- NdLiSb₂ (P4/nmm): r2SCAN meta-GGA (remark: 4f levels left out) calculated band gap 0.00 eV
- SnZnSbP (Cc), pair: P Sb: a learned potential cost of the cheapest exchange of two atoms by a learned potential, in cells that it relaxed and DFT didn't 0.19 eV, height of the lowest other order in the smallest cells, or in any if it lies clearly below the crystal, by a learned potential, in cells that it relaxed and DFT didn't 28 meV per atom
- MgSnAsP (I212121): Boltzmann equation in r2SCAN+rVV10 share of the lattice thermal conductivity that is tunnelling between modes at 300 K by the Boltzmann equation in r2SCAN 0.64 %, ratio of the lattice thermal conductivity in r2SCAN with dispersion forces at 300 K in the best direction to that in the worst 1.07, lattice thermal conductivity in r2SCAN with dispersion forces at 300 K in the worst direction 12.28 W/(m K), mean width of the phonons, as a share of their frequency, in r2SCAN with dispersion forces at 300 K 0.8 %, mean lattice thermal conductivity at 300 K by the Boltzmann equation in r2SCAN 12.75 W/(m K)
- Bi₂₄Sb₂O₄₁ (P222): r2SCAN meta-GGA bulk modulus 55 GPa